Computed values

ωB97M-V/SMD//B3LYP-D4 predicts that the first transition state for wet F⁻ etching of the Si-N bond in SiF₃-NHSiH₃, a cluster model of Si3N4, in water (6 further explicit waters, etchant at 1 mol/L, associative path; at this point: Si-F forms) has a Si-N Wiberg bond order (bond to the leaving group) of 0.86, an intrinsic atomic orbital charge on the central Si of 2.07 e and an intrinsic atomic orbital charge on the leaving N of -1.22 e.
ωB97M-V/SMD//B3LYP-D4 predicts that the first intermediate in the aqueous cleavage of the Si-N bond of Si(NH₂)₂(OH)-NH₂ (a cluster model of silicon nitride) by H₃PO₄ with H₃O⁺ (3 further explicit waters, etchant at 1 mol/L, its parts already together, associative path; at this point: adduct) has a Si-N Wiberg bond order (bond to the leaving group) of 0.45, an intrinsic atomic orbital charge on the central Si of 1.80 e and an intrinsic atomic orbital charge on the leaving N of -0.76 e.
ωB97M-V/SMD//B3LYP-D4 gives the first reaction intermediate as H₃O⁺ in aqueous solution hydrolyses the Si-N bond of Si(NHSiH₃)(NH₂)₂-NH₂ (a Si₃N₄ cluster model) (3 further explicit waters, etchant at 1 mol/L, associative path; at this point: adduct) a Si-N Wiberg bond order (bond to the leaving group) of 0.82 and an intrinsic atomic orbital charge on the leaving N of -1.04 e.
ωB97M-V/SMD//B3LYP-D4 predicts that the first transition state for wet F⁻ etching of the Si-N bond in SiF₃-NHSi(OH)₃, a cluster model of Si3N4, in water (3 further explicit waters, etchant at 1 mol/L, associative path; at this point: Si-F forms) has a Si-N Wiberg bond order (bond to the leaving group) of 0.84, an intrinsic atomic orbital charge on the central Si of 2.05 e, an intrinsic atomic orbital charge on the leaving N of -1.24 e and a Si-F Wiberg bond order (forming bond) of 0.10.
ωB97M-V/SMD//B3LYP-D4 gives intermediate no. 3 in the aqueous HF reaction that cleaves the Si-N bond of Si(NHSiH₃)₂(NH₂)-NHSiH₃, a silicon-nitride cluster model (3 further explicit waters, etchant at 1 mol/L, associative path; at this point: adduct) a Si-N Wiberg bond order (bond to the leaving group) of 0.72, an intrinsic atomic orbital charge on the central Si of 1.74 e, an intrinsic atomic orbital charge on the leaving N of -1.16 e and a Si-F Wiberg bond order (new bond) of 0.46.
ωB97M-V/SMD//B3LYP-D4 predicts that the second transition state in the aqueous cleavage of the Si-N bond of SiF2-NH in the ring SiF2NH(SiH2NH)3 (a cluster model of silicon nitride) by H3PO4 (3 further explicit waters, etchant at 1 mol/L, associative path; at this point: Si-N breaks) has a Si-N Wiberg bond order (bond to the leaving group) of 0.14, an intrinsic atomic orbital charge on the central Si of 1.97 e and an intrinsic atomic orbital charge on the leaving N of -1.01 e.
ωB97M-V/SMD//B3LYP-D4 gives the fourth intermediate in the aqueous cleavage of the Si-N bond of Si(NH2)2(OH)-NHSiH3 (a cluster model of silicon nitride) by acid hydrolysis with H3O⁺ (4 further explicit waters, etchant at 1 mol/L, associative path; at this point: adduct) a Si-N Wiberg bond order (bond to the leaving group) of 0.64, an intrinsic atomic orbital charge on the central Si of 1.76 e and an intrinsic atomic orbital charge on the leaving N of -1.16 e.
ωB97M-V/SMD//B3LYP-D4 predicts that the first intermediate in the aqueous cleavage of the Si-N bond of Si(NHSiH₃)F₂-NHSiH₃ (a cluster model of silicon nitride) by H₃PO₄ with H₃O⁺ (3 further explicit waters, etchant at 1 mol/L, its parts already together, associative path; at this point: adduct) has a Si-N Wiberg bond order (bond to the leaving group) of 0.85, an intrinsic atomic orbital charge on the central Si of 1.90 e, an intrinsic atomic orbital charge on the leaving N of -1.18 e and a Si-O Wiberg bond order (new bond) of 0.63.
ωB97M-V/SMD//B3LYP-D4 predicts that the second saddle point on the hydrolysis pathway of the Si-N bond of SiF₃-NHSiH₃, a Si3N4 cluster model, in water (4 further explicit waters, in pure water, associative path; at this point: H transfer) has a Si-N Wiberg bond order (bond to the leaving group) of 0.75, an intrinsic atomic orbital charge on the central Si of 1.97 e and an intrinsic atomic orbital charge on the leaving N of -1.19 e.
ωB97M-V/SMD//B3LYP-D4 gives the third transition state in the aqueous cleavage of the Si-N bond of Si(OSiH3)3-NHSiH3 (a cluster model of silicon oxynitride) by H2F3⁻ (3 further explicit waters, etchant at 1 mol/L, associative path; at this point: Si-N breaks) a Si-N Wiberg bond order (bond to the leaving group) of 0.17, an intrinsic atomic orbital charge on the central Si of 1.95 e and an intrinsic atomic orbital charge on the leaving N of -0.97 e.
ωB97M-V/SMD//B3LYP-D4 predicts that the second intermediate in the aqueous cleavage of the Si-N bond of Si(NHSiH3)2(NH2)-NH2 (a cluster model of silicon nitride) by water (helped by NH3) (3 further explicit waters, etchant at 1 mol/L, associative path; at this point: adduct) has a Si-N Wiberg bond order (bond to the leaving group) of 0.34, an intrinsic atomic orbital charge on the central Si of 1.72 e, an intrinsic atomic orbital charge on the leaving N of -0.77 e and a Si-O Wiberg bond order (new bond) of 0.69.
ωB97M-V/SMD//B3LYP-D4 predicts that the intermediate in the aqueous cleavage of the Si-N bond of Si(CH3)(OH)2-NHSiH3 (a cluster model of SiCN) by H2PO4⁻ (3 further explicit waters, etchant at 1 mol/L, associative path; at this point: adduct) has a Si-N Wiberg bond order (bond to the leaving group) of 0.33, an intrinsic atomic orbital charge on the central Si of 1.75 e and an intrinsic atomic orbital charge on the leaving N of -0.94 e.
ωB97M-V/SMD//B3LYP-D4 gives the fourth transition state in the aqueous cleavage of the Si-N bond of Si(NH2)(OH)2-NH2 (a cluster model of silicon nitride) by HF with H3PO4 (3 further explicit waters, etchant at 1 mol/L, its parts already together, associative path; at this point: Si-N breaks) a Si-N Wiberg bond order (bond to the leaving group) of 0.07, an intrinsic atomic orbital charge on the central Si of 1.97 e and an intrinsic atomic orbital charge on the leaving N of -0.86 e.
ωB97M-V/SMD//B3LYP-D4 predicts that the intermediate in the aqueous cleavage of the Si-N bond of Si(NH2)3-NH2 (a cluster model of silicon nitride) by water (1 further explicit water, in pure water, associative path; at this point: adduct) has a Si-N Wiberg bond order (bond to the leaving group) of 0.34, an intrinsic atomic orbital charge on the central Si of 1.72 e, an intrinsic atomic orbital charge on the leaving N of -0.77 e and a Si-O Wiberg bond order (new bond) of 0.60.
ωB97M-V/SMD//B3LYP-D4 gives the third intermediate in the aqueous cleavage of the Si-N bond of Si(NH2)2(OH)-NH2 (a cluster model of silicon nitride) by HO2⁻ (keeping its O-O bond) (3 further explicit waters, etchant at 1 mol/L, associative path; at this point: adduct) a Si-N Wiberg bond order (bond to the leaving group) of 0.35, an intrinsic atomic orbital charge on the central Si of 1.72 e and an intrinsic atomic orbital charge on the leaving N of -0.77 e.
ωB97M-V/SMD//B3LYP-D4 gives the first intermediate of Si-N bond cleavage by HF₂⁻ in the silicon nitride cluster model Si(NH₂)₂(OH)-NHSiH₃ in aqueous solution (1 further explicit water, etchant at 1 mol/L, associative path; at this point: adduct) a Si-N Wiberg bond order (bond to the leaving group) of 0.75, an intrinsic atomic orbital charge on the central Si of 1.80 e, an intrinsic atomic orbital charge on the leaving N of -1.19 e and a Si-F Wiberg bond order (new bond) of 0.47.